First-principles data

α-cristobalite SiO2(101) with 4.9 single silanols per nm², reaction O-GaMe2* + iPrOH → O-GaMe(OiPr)* + CH4 (co-reactant's ligand exchange; following O-H* + GaMe3 → O-GaMe2* + CH4; the grafted Ga is bonded to one O and one OH of the surface), 1.63 nm² cell by HSE06-D3(BJ)//r²SCAN+rVV10 => slab LUMO energy relative to vacuum after the reaction step (any gaseous product removed) -1.06 eV